First-principles data

1. Tl$_2$SCl$_4$Br$_2$ in I4/mmm: HLE16 mean electronic relative permittivity 3.622, long-wavelength refractive index (mean over directions) 1.903
2. BaB$_6$ in Pm$\bar{3}$m: MS0 formation energy -0.46 eV per atom [experiment: formation enthalpy -79.6 kcal/mol (298 K)]
3. PdHF$_6$ in C2/m: optB88-vdW formation energy -1.28 eV per atom
4. YSc$_3$In$_2$N$_6$ in Amm2, -3.6% biaxial strain in the (001) plane: vdW-DF-cx (remark: doubtful) mean electron effective mass 0.31 electron masses
5. In$_2$Al$_5$P$_3$Bi$_4$ in R3m, on the lattice of In2Al5P3Sb4: r²SCAN mean distance to the nearest neighbour 2.531 Å, mean distance from the Bi site to its 4 nearest neighbours 2.687 Å
6. La8Pt2Se2TeS3 in C2/m, -0.75% biaxial strain in the (100) plane: PET-OMAD-S (machine-learned potential) volume 26.6 Å³ per atom
7. Mn$_2$Cu$_2$N in P4/mmm: MACE-MPA-0 (machine-learned potential) elastic constant C44 78.10 GPa, Poisson's ratio (Hill average) 0.335, longitudinal speed of sound in a polycrystal 5.167 km/s, transverse speed of sound in a polycrystal 2.572 km/s, elastic Debye temperature 378.2 K
8. ScPtCuZn in F$\bar{4}$3m: PET-OMat-S (machine-learned potential) (remark: without LO-TO splitting) highest zone-center phonon frequency 240 cm⁻¹
9. Sr$_2$TcO$_4$ in I4/mmm: PBEsol density of states within about 0.2 eV of the Fermi level 0.309 states/eV per atom
10. BaCa3Ge4O12 in Pm: LC-ωPBE computed band gap 8.58 eV
11. IrCo4 in I4/m: TASK net magnetic moment 1.69 μB per atom
12. ZrMoSi in Pnma, -1% biaxial strain in the (100) plane: r²SCAN lattice constant a 7.045 Å, lattice constant b 3.490 Å, lattice constant c 8.137 Å, density 7.146 g/cm³, mean distance to the nearest neighbour 2.588 Å, shortest distance from Zr to its first shell of neighbours 2.749 Å